Simulation summary

| crystal | space group | case | method | remark | result |
|---|---|---|---|---|---|
| tetragonal Zr2Si (dizirconium silicide) | I4/mcm | - | SCAN | - | D(E) averaged from about 0.2 eV below to about 0.2 eV above E_F 0.456 states/eV per atom |
| hexagonal AuInBa2As2 | P-6m2 | - | r²SCAN | - | D(E) averaged from about 0.2 eV below to about 0.2 eV above E_F 0.541 states/eV per atom |
| orthorhombic Co2Ru2YLaB4 | C222 | +1.5% uniaxial strain along [100], other dimensions held | BEEF-vdW | - | D(E) averaged from about 0.2 eV below to about 0.2 eV above E_F 0.279 states/eV per atom; strain energy per atom 2.785 meV/atom; uniaxial tensile stress (negative in compression) 4.438 GPa |
| orthorhombic Ti3C | Cmcm | - | HSE12s | - | D(E) averaged from about 0.2 eV below to about 0.2 eV above E_F 0.608 states/eV per atom |
| V2CSn MAX phase | - | - | LDA | - | D(E) averaged from about 0.2 eV below to about 0.2 eV above E_F 0.736 states/eV per atom |
| tetragonal AuNiTi2 | P4mm | - | HSE | - | D(E) averaged from about 0.2 eV below to about 0.2 eV above E_F 0.480 states/eV per atom; mean carrier speed at the Fermi energy 4.251 10⁵ m/s; arithmetic mean of the Voigt and Reuss shear moduli 66.62 GPa; Hill Young's modulus E_H 175.5 GPa; elastic stiffness c11 221.5 GPa; elastic stiffness c12 122.1 GPa |
| orthorhombic ZnPtMg | Amm2 | - | OFR2 | - | D(E) averaged from about 0.2 eV below to about 0.2 eV above E_F 0.278 states/eV per atom |
| tetragonal Cu3AsS4 | I-42m | - | BEEF-vdW | - | D(E) averaged from about 0.2 eV below to about 0.2 eV above E_F 0.110 states/eV per atom |
| HfNb2N | P4/nmm | +3% biaxial strain in the (001) plane, other dimensions held | GGA-PBEsol | doubtful: the average over energy may be far from the value at the Fermi level itself, and can even change the other way | D(E) averaged from about 0.2 eV below to about 0.2 eV above E_F 0.730 states/eV per atom |
| rhombohedral MoNbV2C3 | R3m | - | HSE | - | D(E) averaged from about 0.2 eV below to about 0.2 eV above E_F 0.411 states/eV per atom |
| tetragonal ZnMgLa2N | P4/mmm | at 1.5 GPa | HISS | - | D(E) averaged from about 0.2 eV below to about 0.2 eV above E_F 0.539 states/eV per atom |
| orthorhombic CuRuMo2 | Cmmm | - | r2SCAN+D3(BJ) | - | D(E) averaged from about 0.2 eV below to about 0.2 eV above E_F 0.642 states/eV per atom; mean carrier speed at the Fermi energy 4.865 10⁵ m/s |
| tetragonal Al2AuPt2Ru | P-4m2 | on the lattice of RuPt2CuAl2 | mBEEF | - | D(E) averaged from about 0.2 eV below to about 0.2 eV above E_F 0.596 states/eV per atom |
| tetragonal AlCu | P42/mmc | - | LDA | doubtful | D(E) averaged from about 0.2 eV below to about 0.2 eV above E_F 0.251 states/eV per atom |
| tetragonal Ni2RhSc | P4/mmm | - | PBEsol+SOC | - | D(E) averaged from about 0.2 eV below to about 0.2 eV above E_F 1.096 states/eV per atom; largest on-site spin moment 0.342 μB; max. abs. orbital moment on a single atom 0.027 μB |
| tetragonal YB2C2 | P4/mbm | - | LDA | - | D(E) averaged from about 0.2 eV below to about 0.2 eV above E_F 0.182 states/eV per atom |
| SrMg2InZn | I4mm | - | r²SCAN | - | D(E) averaged from about 0.2 eV below to about 0.2 eV above E_F 0.594 states/eV per atom; direction-averaged Drude plasma frequency 5.998 eV; free-carrier plasma energy in the ab plane 5.978 eV; free-carrier plasma energy in the c direction 6.036 eV; (ρλ)_avg over directions 10.72 10⁻¹⁶ Ω m²; in-plane ρλ product 10.24 10⁻¹⁶ Ω m² |
| orthorhombic Co2C (dicobalt carbide) | Pnnm | +2.4% uniaxial strain along [100], other dimensions held | r²SCAN | - | D(E) averaged from about 0.2 eV below to about 0.2 eV above E_F 0.970 states/eV per atom; strain energy per atom 5.917 meV/atom; uniaxial tensile stress (negative in compression) 8.509 GPa |
| orthorhombic PbSi3CGe3 | Pmm2 | +3.6% biaxial strain in the (100) plane | GGA-PBEsol | - | D(E) averaged from about 0.2 eV below to about 0.2 eV above E_F 0.057 states/eV per atom; strain energy per atom 27.64 meV/atom; mean biaxial stress (tension positive) 5.631 GPa |
| Y2CuAgSn | Amm2 | at 6 GPa | LDA | - | D(E) averaged from about 0.2 eV below to about 0.2 eV above E_F 0.699 states/eV per atom |
| hexagonal CoTiGe | P63/mmc | on the lattice of MnCoGe | WC | - | D(E) averaged from about 0.2 eV below to about 0.2 eV above E_F 0.822 states/eV per atom; largest on-site spin moment 0.000 μB |
| MgYInCu | F-43m | on the lattice of MgYAgCu | TM | - | D(E) averaged from about 0.2 eV below to about 0.2 eV above E_F 0.330 states/eV per atom; mean carrier speed at the Fermi energy 7.733 10⁵ m/s |
| orthorhombic CoCrNb | Imma | at 6 GPa | BEEF-vdW | - | D(E) averaged from about 0.2 eV below to about 0.2 eV above E_F 1.406 states/eV per atom |
| monoclinic In4N3Sb | Pm | - | r²SCAN | - | D(E) averaged from about 0.2 eV below to about 0.2 eV above E_F 0.130 states/eV per atom |